First-principles data

At the HSE06 level, WAl2 (Cmcm) (at 6 GPa) shows a DOS within ~0.2 eV of EF of 0.161 states/eV per atom. According to vdW-DF3-opt1, Zr4CN3 (R-3m) has a DOS within ~0.2 eV of EF of 0.305 states/eV per atom.